DFT results

Crystal; Space group; Theory; Result
manganese aluminum carbide Mn₂AlC; P6₃/mmc, hexagonal; r2SCAN; heat of formation -0.20 eV per atom
rubidium beryllium oxide Rb₂BeO₂; P2₁/c, monoclinic; r2SCAN; volume per atom 18.2 Å³ per atom